Calculated properties

r²SCAN shifted to the HSE06 gap + spin-orbit coupling predicts that Na₃NpO₄(OH)₂·2H₂O (P2₁/c, #14) has a n(589 nm) at 24° from the a axis of 1.63, a refractive index n_b at 589 nm of 1.77 and a n at 589 nm along the indicatrix axis 47° from the crystallographic c axis of 1.80.

r²SCAN shifted to the HSE06 gap predicts that CaMnPH (P4/nmm) has an ordinary-ray index of refraction at a wavelength of 589 nm of 3.66 and a n_c(589 nm) of 3.18.

r²SCAN shifted to the HSE06 gap predicts that Na₆NpO₆ (R3̄, #148) has an ordinary-ray index of refraction at a wavelength of 589 nm of 1.75 and a n_c(589 nm) of 1.77.

r²SCAN shifted to the HSE06 gap predicts that CdZn(SCN)4 (I-4) has an ordinary-ray index of refraction at a wavelength of 589 nm of 1.99 and a n_c(589 nm) of 1.84.

r²SCAN+rVV10 shifted to the HSE06 gap predicts that Tl₄GaBr₅ (I4/mmm, #139) has an ordinary-ray index of refraction at a wavelength of 589 nm of 2.40 and a n_c(589 nm) of 2.42.

r²SCAN+rVV10 shifted to the HSE06 gap gives Ba₈P₅I (I4̄, #82) an ordinary-ray index of refraction at a wavelength of 589 nm of 3.56 and a n_c(589 nm) of 3.55.

r²SCAN shifted to the HSE06 gap + spin-orbit coupling predicts that Cs₃NaAg₂Bi₂ (Pm, #6) has a n(589 nm) at 16° from the a axis of 2.92, a n at 589 nm along the indicatrix axis 29° from the crystallographic c axis of 3.89 and a refractive index n_b at 589 nm of 3.80.

r²SCAN+U shifted to the HSE06 gap gives MnFe5(PO4)6 (P1) a n(589 nm) at 55° from the b axis of 1.94, a n at 589 nm along the indicatrix axis 53° from the crystallographic c axis of 1.95 and a n(589 nm) at 22° from the a axis of 2.02.

r²SCAN shifted to the HSE06 gap gives zinc succinate (C2, #5) a n at 589 nm along the indicatrix axis 12° from the crystallographic c axis of 1.52, a refractive index n_b at 589 nm of 1.57 and a n(589 nm) at 31° from the a axis of 1.68.

r²SCAN shifted to the HSE06 gap + spin-orbit coupling predicts that LiPb₂YSe₄ (P2/m, #10) has a n(589 nm) at 30° from the a axis of 3.63, a refractive index n_b at 589 nm of 3.65 and a n at 589 nm along the indicatrix axis 11° from the crystallographic c axis of 3.92.

r²SCAN+rVV10 shifted to the HSE06 gap predicts that YInBr₄ (C2/m, #12) has a refractive index nearly perpendicular to (100) at a wavelength of 589 nm of 2.02, a refractive index n_b at 589 nm of 2.09 and a n at 589 nm along the indicatrix axis 3° from the crystallographic c axis of 2.22.

r²SCAN+rVV10 shifted to the HSE06 gap gives C₁₄H₁₄CdN₆O₃S₂ (C2/c, #15) a n at 589 nm along the indicatrix axis 36° from the crystallographic c axis of 1.58, a n(589 nm) at 31° from the a axis of 1.95 and a refractive index n_b at 589 nm of 1.99.

r²SCAN shifted to the HSE06 gap gives RbNbO(AsO₄)Cl (P4/nmm, #129) an ordinary-ray index of refraction at a wavelength of 589 nm of 1.72 and a n_c(589 nm) of 1.83.

r²SCAN+rVV10 shifted to the HSE06 gap gives C₁₁H₈IN₃O (P1̄, #2) a n(589 nm) at 23° from the b axis of 1.61, a n(589 nm) at 18° from the a axis of 2.00 and a n at 589 nm along the indicatrix axis 32° from the crystallographic c axis of 2.34.

r²SCAN+rVV10 shifted to the HSE06 gap gives Rb₃SmBi₂Te₆ (C2/m, #12) a refractive index n for 589 nm light polarised normal to (001) of 3.14, a refractive index n_b at 589 nm of 3.92 and a refractive index n_a at 589 nm of 3.93.

r²SCAN shifted to the HSE06 gap predicts that NaBiB₂O₅ (C2, #5) has a refractive index n_b at 589 nm of 1.76, a n at 589 nm along the indicatrix axis 40° from the crystallographic c axis of 1.78 and a n(589 nm) at 38° from the a axis of 1.87.